a-InGaZnO4 (low density, 5.53 g/cc), O atom (bonded to 1 In and 2 Zn; 3.50 Å from the defect) at interstitial H (charge -1; as H on metal; nearest metals Zn at 1.6 Å, Zn at 1.7 Å, Zn at 2.5 Å, Zn at 2.9 Å and Zn at 3.1 Å); HSE06 on r²SCAN geometries (remark: such values missed their lab check; a learned potential made the glass; usually not the lowest form at this charge; includes a lasting rearrangement of the glass); quadrupole coupling C_Q of ¹⁷O: 5.26 MHz